DFT results

formula; symmetry; theory; remark; magnetization M [μB/atom]
Cr2Ni2Ge2O9; P-3c1; r2SCAN+U; -; 0.13
GaMn4S5; I4/m; r²SCAN; -; 0.00
Zn2GeP2Se; I-4m2; r²SCAN; -; 0.00
MgPmGe; I4/mmm; r²SCAN; 4f moments left out; 0.00
Sc2Te3; Fddd; HSE06; -; 0.00
TiGeO4; I-4; HSE06; -; 0.00
Ca7MgPd; F-43m; r²SCAN; the magnetic order is undecided; 0.04
Be3AgCu5Re; P4mm; r²SCAN; -; 0.00
Bi2TeS2; R-3m; r²SCAN; -; 0.00
TbLa3PbSi3O13; P63; r²SCAN; 4f moments left out; 0.00
PtPdIr; P4/nmm; r2SCAN+rVV10; -; 0.00
HgBiBa2O6; R-3; r²SCAN; -; 0.00
SnNi2Mg; Fm-3m; r²SCAN; -; 0.00
Pd6PH2; P21/m; r²SCAN; -; 0.00
LiO2; P4/mbm; r²SCAN; -; 0.00
Ga2TlRbTe3; P2/m; r2SCAN+rVV10; -; 0.00
HgCs2Cl4; P21212; r2SCAN+rVV10; -; 0.00
Al2Au2Ba3O5; I213; r²SCAN; -; 0.00
ordered ZnSe0.875S0.125; F-43m; r2SCANh; -; 0.00
SO2; Imm2; HSE06+D3; -; 0.00
Cd3Se4; P-421m; r2SCAN+D4; -; 0.00
vaterite-type YBO3; C2/c; HSE06; -; 0.00
VTiO3; R-3; r2SCAN+U; -; 0.00
BeZnS2; Cm; HSE06; -; 0.00
Y3LaGe3; R3c; HSEsol; -; 0.00
TiSrTl2Se4; P21212; r2SCAN+rVV10; -; 0.00
AlSn2Ge2; I-4; r2SCAN+rVV10; -; 0.00
KB3Se5; Pna21; r²SCAN; -; 0.00
CoSn3F3; Pm-3m; r2SCAN+rVV10; -; 0.00
TlBa6Zr6TaO21; R-3; r²SCAN; -; 0.00
Zr3GeO; Cmcm; r²SCAN; -; 0.00
Hg3CuPd5; P-31m; r²SCAN; -; 0.00